First-principles data

- trigonal TaN [No. 164], neutral tantalum vacancy, 36-atom cell, N-rich: PET-OMAD-S (machine-learned potential) formation energy E_f -0.38 eV
- CoAl [C2/m], neutral Co-on-Al antisite, 36-atom cell, Al-rich: MACE-MPA-0 (machine-learned potential) formation energy E_f 2.16 eV
- tetragonal Ti2NbN3 [No. 139], neutral niobium vacancy, 30-atom cell, from the pure elements: PBEsol formation energy E_f 1.44 eV
- trigonal ZrPtS2Se2 [No. 156], neutral selenium vacancy (next to 3 Pt), 24-atom cell, from the pure elements: PET-OMat-S (machine-learned potential) (remark: doubtful: it includes the strain energy of another functional's geometry) formation energy E_f 1.72 eV